Task: estimate the r²SCAN result for O-deficient site (V_O) with 2 H added, close to the a-Al2O3/a-InGaZnO4 interface (0.6 Å into the amorphous Al2O3 from interface 1) (remark: one site in one model; a lower structure may be missing; the passivant doesn't stay bonded at the defect; not checked against measurements).
Answer: binding energy relative to 2 separated H interstitials 5.2 Å deep in amorphous Al2O3 (positive for binding), with the Fermi level at the a-InGaZnO4 VBM -0.33 eV, binding energy relative to 2 separated H interstitials 5.2 Å deep in amorphous Al2O3 (positive for binding), with the Fermi level at the a-InGaZnO4 midgap -0.33 eV and binding energy relative to 2 separated H interstitials 5.2 Å deep in amorphous Al2O3 (positive for binding), with the Fermi level at the a-InGaZnO4 CBM -0.33 eV